Simulation summary

Pt$_2$SSe$_3$, atomically thin sheet / r²SCAN (remark: doubtful) / ionization energy: 6.25 eV
NbCo2Cu3Al2 (space group P3m1) / LDA / density of states within about 0.2 eV of the Fermi level: 0.671 states/eV per atom
monoclinic MnBSi (space group P2$_1$/m) / HISS (remark: doubtful) / computed band gap: 0.59 eV
orthorhombic Al$_3$CuNi (space group Imm2) / PET-OMat-S (machine-learned potential) (remark: doubtful: it relaxed to a cell whose proportions differ from the given one's by over 8%) / volume: 13.4 Å³ per atom
orthorhombic In$_2$SnGeP$_4$ (space group Fmm2) / PET-OMAD-S (machine-learned potential) / volume: 23.6 Å³ per atom
orthorhombic Ga$_2$SrBaH$_{10}$ (space group Imm2) / SevenNet-l3i5 (machine-learned potential) / volume: 13.3 Å³ per atom
tetragonal PdCrMo$_2$N (space group P4/mmm) / PBEsol / magnetic moment: 0.10 μB per atom
rock-salt yttrium(II) oxide / r²SCAN / elastic constant C44: 65.72 GPa / Poisson's ratio (Hill average): 0.260 / longitudinal speed of sound in a polycrystal: 6.588 km/s / transverse speed of sound in a polycrystal: 3.752 km/s / elastic Debye temperature: 517.8 K